Computed values

CuYS<sub>2</sub> (Pnma), point defect V<sub>S</sub>, 4c lattice site at (0.3, 0.25, 0.26) in reduced coordinates by r2SCAN with HSE06 band edges (remark: further charges may be stable) → 300 K emission peak width (FWHM) for capture of a VBM hole by the +1 charge state 0.44 eV
Mg6GeO8 (Fm-3m), Mg vacancy by r2SCAN with HSE06 band edges → free-to-bound emission linewidth at 300 K (electron capture in charge state -1) 0.76 eV